1. Zr6NiTe2 [P-62m]: rSCAN volume 21.2 Å^3/atom
2. SrCa [P4/mmm]: SevenNet-0 (machine-learned potential) volume 48.3 Å^3/atom